Simulation summary

hexafluoroacetylacetone (enol) adsorbed on bare anatase TiO2(101), coverage 0.86 per nm², reacted: split into C5HO2F6 (on Ti) and H (on O), 1 O-H bond opened | RPBE-D3//r²SCAN+rVV10 (remark: not checked against measurements; other products may be lower) | energy change on reactive adsorption of the gas-phase molecule (negative if exothermic) -0.96 eV
adsorbed HF on bare Mo(110), coverage 0.89 per nm², reacted: split into F (on Mo) and H (on Mo), 1 F-H bond opened | vdW-DF2 (remark: the same calculation in r2SCAN+rVV10 missed its lab check; other products may be lower) | energy change on reactive adsorption of the gas-phase molecule (negative if exothermic) -1.96 eV
Si(nPr)Cl3 adsorbed on amorphous HfO2 with 6.7 OH per nm², coverage 0.84 per nm², reacted: split into SiC3H7Cl2 (on O) and Cl (on Hf), 1 Si-Cl bond opened | rev-vdW-DF2//r²SCAN+rVV10 (remark: not checked against measurements; one small patch, and a learned potential made the glass; other products may be lower) | energy change on reactive adsorption of the gas-phase molecule (negative if exothermic) -1.77 eV
atomic F adsorbed on α-cristobalite SiO2(101) with 4.9 Si-CH3 per nm², coverage 0.61 per nm², reacted: on 1 Si, CH3 came loose from the slab, and in the surface 1 Si-C bond opened | ωB97M-V//r²SCAN+rVV10 (remark: not checked against measurements; other products may be lower) | energy change on reactive adsorption of the gas-phase molecule (negative if exothermic) -2.97 eV
HF adsorbed on the hydroxylated monoclinic ZrO2 (-111) surface (4.5 bridging OH/nm²), coverage 0.75 per nm², reacted: split into F (on Zr) and H (on O), 1 F-H bond opened | ωB97M-V//r²SCAN+rVV10 (remark: not checked against measurements; other products may be lower) | energy change on reactive adsorption of the gas-phase molecule (negative if exothermic) -1.73 eV
adsorbed HF on bare Nb(110), coverage 0.81 per nm², reacted: split into F (on Nb) and H (on Nb), 1 F-H bond opened | vdW-DF2 (remark: the same calculation in r2SCAN+rVV10 missed its lab check; other products may be lower) | energy change on reactive adsorption of the gas-phase molecule (negative if exothermic) -2.94 eV
CF3 on Si(100)(2×1) with a single OH and a single H on each dimer, the OH groups aligned on one side of the row, coverage 0.85 per nm², reacted: split into CF2 (on Si) and F (on Si), 1 C-F bond opened | rev-vdW-DF2//r²SCAN+rVV10 (remark: not checked against measurements; other products may be lower) | energy change on reactive adsorption of the gas-phase molecule (negative if exothermic) -2.21 eV
H2S adsorbed at the hydroxylated (111) facet of bixbyite-structured In2O3 bearing 3.4 bridging OH groups per nm², coverage 0.56 per nm², reacted: split into SH (on In) and H (on O), 1 S-H bond opened | rev-vdW-DF2//r²SCAN+rVV10 (remark: not checked against measurements; other products may be lower) | energy change on reactive adsorption of the gas-phase molecule (negative if exothermic) -1.29 eV